When KGaBr₄ (R3c, no. 161) is calculated with r2SCAN+rVV10 shifted to the HSE06 gap, the direct-transition absorption onset at α = 1 × 10⁴ cm⁻¹ is 4.94 eV, the computed onset energy in excess of the band gap Eg is 0.03 eV, the direct-transition absorption onset at α = 10 × 10⁴ cm⁻¹ is 5.30 eV, the 589 nm absorption coefficient due to k-conserving transitions is 0.00 per μm and the limiting efficiency of a 0.5-micrometre-thick solar cell based on the direct absorption spectrum is 0.0 %.

When Cs₂PtO₂ (I4/mmm, no. 139) is calculated with r2SCAN+rVV10, the largest local spin moment inside an integration sphere is 0.69 Bohr magnetons.